{"formula": "TiCrN2", "sg": "P4/mmm", "case": "(110) surface, 4.2 Å film", "xc": "DFT (PBEsol)", "net magnetization [μB/atom]": 0.49}